DFT results

SevenNet-0 (machine-learned potential) gives a neutral vacant germanium site (Va$_{\mathrm{Ge}}$) (site 4 of 4) in tetragonal Ge$_3$C$_2$ (I-4m2, #119) (50-atom cell, Ge-rich) (remark: doubtful: it relaxed to a cell whose proportions differ from the given one's by over 8%) an E$_f$ of -0.3 eV.